Computed values

Formula	Symmetry	Method	DOS at the Fermi level [per eV per atom]
Y₃SbAs₂	Immm	r²SCAN+rVV10	0.097
La₄Mg₅Sn₆	Cmc2₁	DFT (r2SCAN)	0.10
La3Sn5	Cmcm	DFT (r2SCAN)	0.70
Rb₃NaIr₂O₉	P6₃/mmc	DFT (r2SCAN)	0.56
Ca₂LaY	P4mm	DFT (r2SCAN)	0.64
BaAg4In2	I4/mcm	DFT (r2SCAN)	0.46
BaSr₂Zn₉	R3̄m	DFT (r2SCAN)	0.44
Zr₂TaRu₅B₂	P4/mbm	DFT (r2SCAN)	0.26
PdCu₄Ge	C2/m	DFT (r2SCAN)	0.34
RuRh₆Zn	P4/mmm	DFT (r2SCAN)	0.91
CoTeSe₂	C2/m	DFT (r2SCAN)	0.39
Y₂PtSi₃	Imm2	DFT (r2SCAN)	0.40